HSE06 predicts that TiSn4O10 (P-1) has an average volume per atom of 11.7 Å³ per atom. r2SCAN predicts that the Li2ZrWO6 (01-12) surface (R3) has a γ_surf of 0.99 J/m^2. r2SCAN+rVV10 gives Y2CuSe (Cmcm) (remark: without scattering by electrons; metallic, and in good metals electrons carry most of the heat; the lattice part leaves out scattering by electrons, so may be too high) a κ_lat along the a axis at 300 K from the phonon Boltzmann equation in r2SCAN of 8.50 W/m-K, a b-axis lattice thermal conductivity at 300 K from the Boltzmann transport equation with r2SCAN of 2.25 W/m-K, a c-axis phonon thermal conductivity κ_ph at T = 300 K (Boltzmann transport equation, r²SCAN meta-GGA) of 8.51 W/m-K, a r2SCAN-BTE orientationally averaged lattice thermal conductivity at 300 K in the isotopically pure limit of 6.60 W/m-K and a r2SCAN-BTE phonon thermal conductivity at 300 K, maximised over all directions of 8.51 W/m-K. HSE06 gives ScB3O6 (C2) a computed band-gap energy of 6.21 eV. r2SCAN+rVV10 gives the AlSb2Te (113) surface (P4/mmm) a γ_surf of 0.32 J/m^2. r2SCAN predicts that CuMg3O4 (I4/mmm) has a ΔH_f of -2.38 eV/atom. LDA against the same mixture relaxed again predicts that SrCu2O2 (I4_1/amd) (compare: mixture) has a LDA decomposition energy (compound minus competing-phase mixture) of 29 meV atom⁻¹. r2SCAN predicts that TiNi2B4 (Immm) has a crystallographic density D_x of 6.04 g/cc, a decomposition energy (negative if stable) of 38 meV atom⁻¹, an E_coh per atom of 6.09 eV/atom and a N(E_F) of 0.38 per eV per atom. r2SCAN+U gives Zn4V2O9 (P2_1) a ΔH_f of -2.03 eV/atom. r2SCAN+rVV10, for the best-conducting or the mean polarisation predicts that Ho10In3Bi3 (P-62m) (remark: above a zero of ε1 at 0.13 eV that is too damped to count) has an energy of the first plasmon for the polarisation of highest conductivity or averaged over polarisations of 13.48 eV. HSE06 predicts that ordered RaHf0.75Ti0.25O3 (P4/mmm) has a computed band-gap energy of 3.27 eV. Boltzmann equation in r2SCAN predicts that Cs2CdTe2 (Ibam) has a wave-like tunneling fraction of the lattice thermal conductivity at 300 K from the Boltzmann transport equation with r2SCAN of 12.89 %, a r2SCAN Boltzmann-transport lattice thermal conductivity anisotropy (highest/lowest direction) at 300 K of 2.23, a lowest principal lattice thermal conductivity at 300 K from the phonon Boltzmann equation with r2SCAN force constants of 0.36 W/m-K, an average frequency-normalised phonon linewidth at 300 K (Boltzmann transport, r2SCAN) of 3.98 % and an average lattice thermal conductivity at 300 K (r2SCAN) of 0.534 W/m-K. Boltzmann equation in r2SCAN+rVV10 predicts that CdMnGa4S8 (P-4) has a wave-like tunneling fraction of the lattice thermal conductivity at 300 K from the Boltzmann transport equation with r2SCAN of 1.00 % and an average frequency-normalised phonon linewidth at 300 K (Boltzmann transport, r2SCAN) of 1.00 %. the bands' velocities (r2SCAN, with PBEsol's spin-orbit correction) gives W2BeB (Amm2) an ω_p (r2SCAN + SOC correction, if any) of 5.75 eV. r2SCAN+rVV10 predicts that the (130) surface of Sr2CdP2 (Cmc21) has a VBM depth below vacuum of 3.43 eV. Boltzmann equation in r2SCAN+U predicts that Cu6CoO8Cl (Fm-3m) (remark: without scattering by electrons or spins; metallic, and in good metals electrons carry most of the heat; the lattice part leaves out scattering by electrons, so may be too high) has a ratio of κ_ph along the most conductive direction to that along the least conductive (300 K, Boltzmann equation, r²SCAN+U) of 1.00, a smallest principal value of the lattice thermal conductivity tensor at 300 K from the Boltzmann transport equation with r²SCAN+U of 11.23 W/m-K and a r2SCAN+U direction-averaged lattice thermal conductivity κ_L at 300 K of 11.23 W/m-K. r2SCAN gives LaRhAuGe2 (P4/nmm) (no spin) a crystallographic density D_x of 9.82 g/cc, an E_coh per atom of 4.93 eV/atom and a N(E_F) of 0.45 per eV per atom. ensemble Monte Carlo (on r2SCAN's valleys corrected by HSE06) gives Ag2HgSiS4 (I-42m) a (v_peak − v_d(2E_peak))/v_peak for electrons of 17 %, a maximum electron drift velocity of 1.50 10⁷ cm/s, an E-field to attain 90% of max. electron velocity of 50 kV/cm, an electron drift mobility in the field direction from Monte Carlo simulation of 310 cm² V⁻¹ s⁻¹, an electron ⟨E⟩ at 100 kV/cm of 0.444 eV and an average electron velocity over the first 50 nm at 100 kV/cm of 1.99 10⁷ cm/s. r2SCAN predicts that the Mg3HfIr4 (211) surface (Im-3m) has a workfunction of 4.15 eV. r2SCAN+rVV10 predicts that ordered MoTe0.5S1.5 (P3m1) has a κ_lat along the a axis at 300 K from the phonon Boltzmann equation in r2SCAN of 58.60 W/m-K, a b-axis lattice thermal conductivity at 300 K from the Boltzmann transport equation with r2SCAN of 58.60 W/m-K, a c-axis phonon thermal conductivity κ_ph at T = 300 K (Boltzmann transport equation, r²SCAN meta-GGA) of 1.27 W/m-K, a Λ_50 at 300 K (phonon BTE, r2SCAN) of 123.6 nm, a r2SCAN-BTE orientationally averaged lattice thermal conductivity at 300 K in the isotopically pure limit of 45.05 W/m-K and a τ_4ph⁻¹/τ_tot⁻¹ for heat-carrying modes (r2SCAN-BTE, T = 300 K) of 2.2 %. r2SCAN with independent particles and HSE06's gap, where absorption reaches 1 per μm gives pyrochlore LHO (gap: HSE06, wavelength: 589, thickness: 500) a photon energy at which the absorption coefficient reaches 1 μm⁻¹ of 6.15 eV. HSE06 predicts that NaZn2InTe4 (I-42m) has a computed smallest valence-to-conduction band separation at the same k-point of 1.84 eV. HSE06 predicts that Al6C3N2 (R-3m) has a HSE06 BTE lattice thermal conductivity κ_L in the best-conducting direction at 300 K of 46.46 W/m-K. HSE06 predicts that thallous tungstate (C2) has a computed smallest valence-to-conduction band separation at the same k-point of 4.35 eV.